amorphous HfSiO4, one He atom, at one cell's bottleneck, in a ring of 2 Hf, 3 Si and 5 O atoms, centred 2.28 Å from the nearest atom of the undisturbed glass, closest contact He to O 2.39 Å | PBE0-D3(BJ) on r²SCAN+rVV10 geometries (remark: not checked against measurements; a learned potential made the glass) | permeation barrier (highest point on the lowest-barrier path through the glass, relative to the free gas): 0.24 eV | E_TS − E_min for diffusion (TS: highest point of the easiest path through the glass, min: lowest-energy site): 0.30 eV